First-principles data

Within r2SCAN with HSE06 band edges + a polaron self-interaction correction, a Ca atom occupying a Ta lattice site in ferroelectric LiTaO3 [R3c] (optimal growth conditions for doping, Ca at -5.98 eV and Ta at -8.51 eV on a chemical-potential scale where the pure elements are 0) (remark: not checked against measurements) is found to have a charge-state -2 formation energy (E_F at the VB maximum) of 8.74 eV.